First-principles data

Within r²SCAN+rVV10, ferroelectric orthorhombic (Pca2_1) Hf$_{0.5}$Zr$_{0.5}$O$_2$(111) sandwiched between short-circuited Pt(111) electrodes (6 cation planes thick, ordered alloy, fcc Pt strained to fit the film, abrupt single-domain model, polarization counted from cubic fluorite, with Si in place of all the outermost cations at its top interface, polarized away from the top interface, at the interface that the polarization points away from) (remark: not checked against measurements; an electrode reconstructed; the film became distorted at an interface; the film reconstructed here) is found to have a N$_{contacts}$/A for O(film)–Pt(electrode) of 4.4 per nm², a shortest distance from a film oxygen atom to an electrode platinum atom of 2.05 Å, an interatomic distance averaged over O(film)···Pt(electrode) contacts of 2.20 Å, a N$_{contacts}$/A for Si(film)–Pt(electrode) of 2.2 per nm², a shortest distance from a film silicon atom to an electrode platinum atom of 2.30 Å and an interatomic distance averaged over Si(film)···Pt(electrode) contacts of 2.30 Å.